Compound; System; Functional; Remark; d_min(Ti–N) [Å]; Longest Ti-N bond distance [Å]; Minimum Ti–O bond distance to the adsorbed species [Å]; Longest Ti–O(ads) bond length [Å]
TiN(111), with a full layer of NH in the places of the next N; "surface Ti atom (bonded to 3 N, and to 2 O of the adsorbate; 0.8 Å above the adsorbate-free surface's top heavy atom) beside intact adsorbed O2, coverage 1.08 per nm²"; r²SCAN+rVV10; "an idealized termination; a bond of the surface opens"; 1.96; 2.04; 1.84; 1.85